First-principles data

Task: estimate the DFT-PBEsol result for Co2PtSi6 in Immm (-2.25% biaxial strain in the (100) plane).
Answer: mean atomic volume 13.2 A^3/atom

Task: estimate the DFT (r2SCAN) result for Ba3HfTi2O9 in Pmm2 (+1.6% biaxial strain in the (001) plane, other dimensions held).
Answer: mean nearest-neighbor separation 2.140 Å, shortest bond length from Hf to its first coordination sphere 2.058 Å and largest Hf–ligand distance in the first coordination shell 2.140 Å

Q: What does DFT-PBE give for Mn2Co4SiSb in R-3m?
A: The DOS near EF (about ±0.2 eV) is 0.499 states/eV per atom, the spin polarization ratio near the Fermi energy is -3.55 % and the highest spin moment of any atom is 3.042 μ_B.

Task: estimate the CHGNet 0.3.0 (machine-learned potential) result for matlockite (ClFPb) in No. 129 (-1.5% biaxial strain in the (001) plane) (remark: without LO-TO splitting).
Answer: highest Γ-point phonon frequency 325 cm-1

Q: What does DFT-PBE give for C5Si4Sn in No. 119 (+3.38% shear strain between [110] and [001])?
A: The theoretical E_gap is 1.04 eV.

Task: estimate the DFT-PBEsol result for CuAu-ordered AsGa2Sb (remark: doubtful).
Answer: mean atomic volume 25.6 A^3/atom

Q: What does SCAN give for N2TaV in No. 38 (-0.8% biaxial strain in the (001) plane)?
A: The theoretical E_gap is 0.00 eV.

Task: estimate the DFT (r2SCAN) result for CrF10MnZn2 in No. 14.
Answer: highest spin moment of any atom 3.760 μ_B